Simulation summary

We ran rev-vdW-DF2 on r2SCAN+rVV10 geometries on the reaction Si-OH + NH3 → Si-NH2 + H2O of one molecule with one Si-OH bond in a-SiO2 (1 OH per 6 Si, Si36O75H6 supercell) (local environment of one typical 1.61 Å bond: 4 O around the attacked Si, 1 H and 1 Si on the leaving O, whose remaining bond makes 119° with that bond) (remark: not checked against measurements; the glass is a bond-switching model) and found that its energy of the molecular precursor state relative to the gas-phase molecule plus the empty glass is -0.48 eV.
We ran r2SCAN+rVV10 on the reaction Si-O + NH3 → Si-NH2 + H-O of one molecule with one Si-O bond in Al2SiO5 glass (at a representative 1.61 Å Si–O bond, attacked Si coordinated by 4 O, leaving O by 1 Si and 1 Al, Si–O–Al angle 150°) (remark: not checked against measurements; a learned potential made the glass; other bonds change too; the search is unsure in glasses with a metal) and found that its energy of the molecular precursor state relative to the gas-phase molecule plus the empty glass is 1.39 eV.
When the reaction Si-O + NH3 → Si-NH2 + H-O of one molecule with one Si-O bond in F-doped silicon oxide (SiOF) with 7 at.% F (amorphous Si36F8O68 model) (one typical bond, r = 1.62 Å, θ(Si–O–Si) = 142°, nearest neighbors of attacked Si: 4 O, of leaving O: 2 Si) is calculated with PBE0-D3(BJ) on r2SCAN+rVV10 geometries (remark: not checked against measurements; the glass is a bond-switching model; other bonds change too), the energy of the molecular precursor state relative to the gas-phase molecule plus the empty glass is -0.26 eV.
When the reaction Si-N + H2O → Si-OH + H-N of one molecule with one Si-N bond in amorphous Si2N2O (at one 1.75 Å bond picked as typical, with the attacked Si bonded to 1 O and 3 N, and the leaving N to 3 Si at angles of 87° and 134° to the bond) is calculated with PBE0-D3(BJ) on r2SCAN+rVV10 geometries (remark: not checked against measurements; a learned potential made the glass; other bonds change too), the energy of the molecular precursor state relative to the gas-phase molecule plus the empty glass is 0.14 eV.
When the reaction Ca-O + H2O → Ca-OH + H-O of one molecule with one Ca-O bond in CaMgSi2O6 glass (at one representative 2.27 Å Ca–O bond, attacked Ca coordinated by 6 O, leaving O by 1 Si and 2 Ca at 117° and 135° to that bond) is calculated with PBE0-D3(BJ) on r2SCAN+rVV10 geometries (remark: not checked against measurements; a learned potential made the glass; other bonds change too; the search is unsure in glasses with a metal), the energy of the molecular precursor state relative to the gas-phase molecule plus the empty glass is -0.68 eV.
We ran rev-vdW-DF2 on r2SCAN+rVV10 geometries on the reaction Si-H + HBr → Si-Br + H2 of one molecule with one Si-H bond in hydrogenated a-SiCN containing 39 atom % H (Si36N22C28H54 supercell) (one site selected for low TS energy, d(Si–H) = 1.5 Å, attacked Si with 1 H, 2 N and 1 C neighbors, leaving H with 1 Si) (remark: not checked against measurements; the glass is a bond-switching model) and found that its energy of the molecular precursor state relative to the gas-phase molecule plus the empty glass is -0.54 eV.
When the reaction Si-O + H2O → Si-OH + H-O of one molecule with one Si-O bond in BPSG (Si28B6P4O75 model, Si:B:P = 14:3:2) (local geometry of one site picked for a low-energy final state: 1.65 Å bond from the attacked Si (4 O ligands) to the leaving O (bound to 1 P and 1 Si, 137° apart)) is calculated with PBE0-D3(BJ) on r2SCAN+rVV10 geometries (remark: not checked against measurements; the glass is a bond-switching model), the energy of the molecular precursor state relative to the gas-phase molecule plus the empty glass is 0.09 eV.
When the reaction Ga-O + H2 → Ga-H + H-O of one molecule with one Ga-O bond in InGaZnO4 glass (at one 2.11 Å bond picked as typical, with the attacked Ga bonded to 5 O, and the leaving O to 1 Zn, 2 In and 1 Ga at angles of 98°, 110° and 139° to the bond) is calculated with r2SCAN on r2SCAN+rVV10 geometries (remark: not checked against measurements; a learned potential made the glass; the search is unsure in glasses with a metal), the energy of the molecular precursor state relative to the gas-phase molecule plus the empty glass is 0.46 eV.
We ran r2SCAN+rVV10 on the reaction Si-N + H2 → Si-H + H-N of one molecule with one Si-N bond in silicon-rich amorphous SiN:H network in which H makes up 13% of the atoms (Si52N56H16 cell) (at one 1.79 Å bond picked as typical, with the attacked Si bonded to 1 H, 2 N and 1 Si, and the leaving N to 3 Si at angles of 108° and 115° to the bond) (remark: not checked against measurements; the glass is a bond-switching model) and found that its energy of the molecular precursor state relative to the gas-phase molecule plus the empty glass is 0.59 eV.
When the reaction Si-O + HCl → Si-Cl + H-O of one molecule with one Si-O bond in amorphous silicon oxycarbide with 9% C and no H (modelled as Si42C10O64) (at one 1.63 Å bond picked as typical, with the attacked Si bonded to 4 O, and the leaving O to 2 Si at an angle of 134° to the bond) is calculated with r2SCAN on r2SCAN+rVV10 geometries (remark: not checked against measurements; the glass is a bond-switching model), the energy of the molecular precursor state relative to the gas-phase molecule plus the empty glass is 1.26 eV.
When the reaction Si-Si + HF → Si-F + H-Si of one molecule with one Si-Si bond in hydrogenated amorphous Si network (H12Si108) in which 10% of the atoms are H (at one 2.43 Å bond picked for a low product, with the attacked Si bonded to 4 Si, and the leaving Si to 4 Si at angles of 62°, 91° and 119° to the bond) is calculated with r2SCAN on r2SCAN+rVV10 geometries (remark: not checked against measurements; a learned potential made the glass; some cells of the glass have a lower form), the energy of the molecular precursor state relative to the gas-phase molecule plus the empty glass is 0.08 eV.
We ran PBE0-D3(BJ) on r2SCAN+rVV10 geometries on the reaction Si-CH3 + HF → Si-F + CH4 of one molecule with one Si-CH3 bond in a-SiC:H with 42 at.% H (modeled as Si40C44H60) (at one 1.88 Å bond picked for a low transition state, with the attacked Si bonded to 2 C and 2 Si, and the leaving C to 3 H and 1 Si at angles of 108°, 109° and 114° to the bond) (remark: not checked against measurements; the glass is a bond-switching model) and found that its energy of the molecular precursor state relative to the gas-phase molecule plus the empty glass is -0.18 eV.
When the reaction Si-H + NH3 → Si-NH2 + H2 of one molecule with one Si-H bond in a-SiN:H ([H] = 20 at.%, cell composition Si44N62H26) (attack at a single representative 1.48 Å bond, on a four-coordinate Si with H at 1.48 Å and N at 1.71, 1.75 and 1.75 Å, departing H bound to 1 Si) is calculated with r2SCAN on r2SCAN+rVV10 geometries (remark: not checked against measurements; the glass is a bond-switching model), the energy of the molecular precursor state relative to the gas-phase molecule plus the empty glass is 0.17 eV.
When the reaction Si-CH3 + HCl → Si-Cl + CH4 of one molecule with one Si-CH3 bond in p-OSG (SiCOH) with 2 CH3 per 3 Si (cell composition Si27C18O45H54) (one site picked for a low-lying product, d(Si–C) = 1.84 Å, attacked Si bound to 3 O + 1 C, leaving C to 3 H + 1 Si, ∠Si–C–X = 110°, 111°, 111°) is calculated with r2SCAN+rVV10 (remark: not checked against measurements; the glass is a bond-switching model), the energy of the molecular precursor state relative to the gas-phase molecule plus the empty glass is -0.41 eV.
We ran r2SCAN on r2SCAN+rVV10 geometries on the reaction Al-O + H2O → Al-OH + H-O of one molecule with one Al-O bond in amorphous Al3O3N (at one 1.72 Å bond picked as typical, with the attacked Al bonded to 3 O and 1 N, and the leaving O to 3 Al at angles of 109° and 144° to the bond) (remark: not checked against measurements; a learned potential made the glass; other bonds change too; the search is unsure in glasses with a metal; includes a lasting rearrangement of the glass) and found that its energy of the molecular precursor state relative to the gas-phase molecule plus the empty glass is 1.38 eV.
When the reaction Si-O + H2O → Si-OH + H-O of one molecule with one Si-O bond in Hf2Si2O5N2 glass (cleaving one typical 1.7 Å bond, attacked Si center with 3 O and 1 N ligands, leaving O linked to 2 Si and 1 Hf, angles to the bond at the leaving atom 121° and 127°) is calculated with r2SCAN on r2SCAN+rVV10 geometries (remark: not checked against measurements; a learned potential made the glass; other bonds change too; the search is unsure in glasses with a metal), the energy of the molecular precursor state relative to the gas-phase molecule plus the empty glass is 0.33 eV.
When the reaction Si-O + NH3 → Si-NH2 + H-O of one molecule with one Si-O bond in Si40O70 model of amorphous SiOₓ with x = 1.75 (at a typical bond of length 1.63 Å, where the Si under attack has 3 O and 1 Si neighbors and the departing O has 2 Si, at 147° to the bond) is calculated with r2SCAN+rVV10 (remark: not checked against measurements; the glass is a bond-switching model; other bonds change too), the energy of the molecular precursor state relative to the gas-phase molecule plus the empty glass is -0.11 eV.
We ran PBE0-D3(BJ) on r2SCAN+rVV10 geometries on the reaction Si-C + H2 → Si-H + H-C of one molecule with one Si-C bond in a-SiOCN containing 11 at.% H (Si40O40N18C10H14 cell) (at one 1.98 Å bond picked for a low transition state, with the attacked Si bonded to 2 O, 1 N and 1 C, and the leaving C to 2 H and 2 Si at angles of 97°, 109° and 140° to the bond) (remark: not checked against measurements; the glass is a bond-switching model) and found that its energy of the molecular precursor state relative to the gas-phase molecule plus the empty glass is -0.16 eV.
When the reaction Hf-O + H2O → Hf-OH + H-O of one molecule with one Hf-O bond in amorphous HfAl2O5 (at one 3.89 Å bond picked for a low transition state and for a low product, with the attacked Hf bonded to 6 O, and the leaving O to 1 Al and 2 Hf at angles of 64°, 67° and 134° to the bond) is calculated with rev-vdW-DF2 on r2SCAN+rVV10 geometries (remark: not checked against measurements; a learned potential made the glass; other bonds change too; the search is unsure in glasses with a metal; counted from a lower form of the glass), the energy of the molecular precursor state relative to the gas-phase molecule plus the empty glass is -1.04 eV.
When the reaction Si-O + H2O → Si-OH + H-O of one molecule with one Si-O bond in SiO2 glass (one site chosen for a low-lying TS, d(Si–O) = 1.61 Å, ∠Si–O–Si = 132°, 4 O on the attacked Si, 2 Si on the leaving O) is calculated with r2SCAN on r2SCAN+rVV10 geometries (remark: not checked against measurements; a learned potential made the glass), the energy of the molecular precursor state relative to the gas-phase molecule plus the empty glass is -0.24 eV.
We ran r2SCAN+rVV10 on the reaction Ti-O + NH3 → Ti-NH2 + H-O of one molecule with one Ti-O bond in TiO2 glass (one typical bond, r = 1.82 Å, θ(Ti–O–Ti) = 146°, nearest neighbors of attacked Ti: 5 O, of leaving O: 2 Ti) (remark: not checked against measurements; a learned potential made the glass; other bonds change too; the search is unsure in glasses with a metal) and found that its energy of the molecular precursor state relative to the gas-phase molecule plus the empty glass is 1.01 eV.
When the reaction Si-O + NH3 → Si-NH2 + H-O of one molecule with one Si-O bond in amorphous organosilicate dielectric (SiCOH) containing one -CH3 group per silicon atom (simulated as Si22C22O33H66) (for one representative 1.63 Å Si–O bond, attacked Si coordinated by 3 O and 1 C, leaving O by 2 Si, Si–O–Si angle 148°) is calculated with r2SCAN on r2SCAN+rVV10 geometries (remark: not checked against measurements; the glass is a bond-switching model), the energy of the molecular precursor state relative to the gas-phase molecule plus the empty glass is 0.15 eV.
When the reaction Si-O + H2O → Si-OH + H-O of one molecule with one Si-O bond in amorphous La2Si2O7 (at one 1.62 Å bond picked for a low product, with the attacked Si bonded to 4 O, and the leaving O to 1 Si and 2 La at angles of 100° and 145° to the bond) is calculated with rev-vdW-DF2 on r2SCAN+rVV10 geometries (remark: not checked against measurements; a learned potential made the glass; other bonds change too; the search is unsure in glasses with a metal), the energy of the molecular precursor state relative to the gas-phase molecule plus the empty glass is -0.45 eV.
When the reaction As-Se + H2O → As-OH + H-Se of one molecule with one As-Se bond in As2Se3 glass (one site chosen for a low-lying TS, d(As–Se) = 2.52 Å, ∠As–Se–As = 87°, 3 Se on the attacked As, 2 As on the leaving Se) is calculated with r2SCAN+rVV10 (remark: not checked against measurements; a learned potential made the glass; includes a lasting rearrangement of the glass), the energy of the molecular precursor state relative to the gas-phase molecule plus the empty glass is -0.17 eV.
When the reaction B-N + H2O → B-OH + H-N of one molecule with one B-N bond in a-SiBCN containing 8 at.% H (Si28B24N54C8H10 cell) (for one representative 1.43 Å B–N bond, attacked B coordinated by 3 N, leaving N by 3 B, at 111° and 123° to the breaking bond) is calculated with PBE0-D3(BJ) on r2SCAN+rVV10 geometries (remark: not checked against measurements; the glass is a bond-switching model; this glass's gap and easiest reactions may be those of defects), the energy of the molecular precursor state relative to the gas-phase molecule plus the empty glass is -0.64 eV.
When the reaction Ge-O + HF → Ge-F + H-O of one molecule with one Ge-O bond in GeO2 glass (at one 1.76 Å bond picked as typical, with the attacked Ge bonded to O at 1.75, O at 1.76, O at 1.77 and O at 1.77 Å, and the leaving O to 2 Ge at an angle of 126° to the bond) is calculated with r2SCAN+rVV10 (remark: not checked against measurements; a learned potential made the glass), the energy of the molecular precursor state relative to the gas-phase molecule plus the empty glass is -0.63 eV.
When the reaction Si-O + HF → Si-F + H-O of one molecule with one Si-O bond in Si44O66 model of amorphous SiOₓ with x = 1.5 (at one 1.65 Å bond picked for a low product, with the attacked Si bonded to 2 O and 2 Si, and the leaving O to 2 Si at an angle of 153° to the bond) is calculated with PBE0-D3(BJ) on r2SCAN+rVV10 geometries (remark: not checked against measurements; the glass is a bond-switching model), the energy of the molecular precursor state relative to the gas-phase molecule plus the empty glass is -0.34 eV.
We ran r2SCAN on r2SCAN+rVV10 geometries on the reaction Si-O + NH3 → Si-NH2 + H-O of one molecule with one Si-O bond in amorphous MgSiO3 (at one 1.61 Å bond picked as typical, with the attacked Si bonded to 4 O, and the leaving O to 1 Si and 3 Mg at angles of 82°, 99° and 113° to the bond) (remark: not checked against measurements; a learned potential made the glass; other bonds change too; the search is unsure in glasses with a metal) and found that its energy of the molecular precursor state relative to the gas-phase molecule plus the empty glass is 1.09 eV.
We ran rev-vdW-DF2 on r2SCAN+rVV10 geometries on the reaction Si-CH3 + HF → Si-F + CH4 of one molecule with one Si-CH3 bond in amorphous carbon-doped silicon oxide (SiCOH) with a methyl/Si molar ratio of one third (represented by Si30C10O55H30) (attack on Si bonded to 3 O and 1 C, cleaving one 1.83 Å bond to C that carries 3 H and 1 Si, at 109°, 111° and 113° to that bond, site chosen for low TS energy) (remark: not checked against measurements; the glass is a bond-switching model) and found that its energy of the molecular precursor state relative to the gas-phase molecule plus the empty glass is -0.28 eV.
We ran rev-vdW-DF2 on r2SCAN+rVV10 geometries on the reaction Si-N + NH3 → Si-NH2 + H-N of one molecule with one Si-N bond in Si3N4 glass (for one representative 1.74 Å Si–N bond, attacked Si coordinated by 4 N, leaving N by 3 Si, at 118° and 124° to the breaking bond) (remark: not checked against measurements; a learned potential made the glass; other bonds change too) and found that its energy of the molecular precursor state relative to the gas-phase molecule plus the empty glass is 1.82 eV.
We ran r2SCAN+rVV10 on the reaction Nb-O + H2O → Nb-OH + H-O of one molecule with one Nb-O bond in Nb2O5 glass (one typical bond, r = 2.05 Å, θ(Nb–O–Nb) = 110°, nearest neighbors of attacked Nb: 7 O, of leaving O: 2 Nb) (remark: not checked against measurements; a learned potential made the glass; other bonds change too; the search is unsure in glasses with a metal) and found that its energy of the molecular precursor state relative to the gas-phase molecule plus the empty glass is -0.93 eV.